* Al$_4$Sb$_3$As (R$\bar{3}$m), P = 6 GPa: LDA (remark: without LO-TO splitting) highest-frequency Γ mode without LO–TO splitting 313 cm^-1
* K$_3$NaS$_4$O$_{10}$ (Pm): BLYP (remark: doubtful: it includes the strain energy of another functional's geometry) energy of mixing ΔE$_{mix}$ (reference states: K$_2$S$_2$O$_5$ and Na$_2$S$_2$O$_5$, both in space group P21/m) 7.682 meV/atom
* AcCuTeO$_6$ (P312): mBEEF formation energy per atom -1.92 eV per atom
* Sr$_2$NaLaIr (P4/mmm), lattice fixed to that of Sr$_2$CaLaIr: BLYP theoretical bandgap 0.00 eV
* Sb$_2$GeO$_5$ (Cmc2$_1$): PBEsol volume 14.1 Å3/atom
* CaNi3Al2 (P6/mmm), at 4 GPa: r²SCAN (remark: doubtful) mean density of states in a window of roughly ±0.2 eV centred on E$_F$ 0.371 states/eV per atom
* GeO$_2$ (germanium dioxide) (I4/m): HSE06 theoretical lowest direct bandgap 5.048 eV; vs experiment: GeO2 (rutile, P42/mnm): band gap 4.68 eV
* Ti2Au2CuZnAl2 (P-4m2): PET-MAD-S 1.6 (machine-learned potential) volume 15.4 Å3/atom
* LaAg$_5$ (F$\bar{4}$3m): mBEEF mean density of states in a window of roughly ±0.2 eV centred on E$_F$ 0.588 states/eV per atom
* InGa$_2$AlAs$_4$ (I$\bar{4}$): r²SCAN theoretical lowest direct bandgap 1.097 eV
* NbRhNi$_2$ (P4/mmm): r²SCAN ρ$_{0λ}$ within the basal plane 32.79 10⁻¹⁶ Ω m², ρλ along the c-axis 37.21 10⁻¹⁶ Ω m²
* CaZnO$_2$ (R$\bar{3}$m): LDA+U volume 14.7 Å3/atom